RPBE predicts that an Au adatom on Pd(111) (remark: the same calculation in r2SCAN+rVV10 missed its lab check on barriers; the slab's magnetism may be an artefact) has an activation energy for adatom hopping along the easiest direction of 0.110 eV.

HISS gives a Si dangling bond (backed by two O and one Si) with added F near the interface of SiO2 on Si(111) (1.4 Å into the amorphous SiO2 from interface 1) (remark: one site in one model; shallow levels aren't counted; a lower structure may be missing) a charge state stable for all Fermi levels in the Si band gap of 0.00 e.

ωB97M-V/SMD//B3LYP-D4 with 12 explicit outer waters gives the protolytic equilibrium [In(C2H6O7P2)(OH)(H2O)3] ⇌ [In(C2H5O7P2)(OH)(H2O)3]⁻ + H⁺ in aqueous medium (ligand, in any protonation state: 1-hydroxyethane-1,1-diphosphonate) (remark: this method missed its lab check; the method's mean absolute error on like measurements is 1.6 log units) an acid ionization constant (pK_a) at 25 °C of 2.9 and a standard Gibbs free energy of reaction at 25 °C of 16.8 kJ/mol.

RPBE//r2SCAN+rVV10 predicts that the reaction Zr(C2H5)* + F* + C2H6(g) → Zr(C2H5)2* + HF(g) at a top Zr atom (originally bonded to 6 F) on β-ZrF4(-111) (1.80 nm² cell) (remark: not checked against measurements) has a reaction energy of the ligand's uptake of 3.05 eV.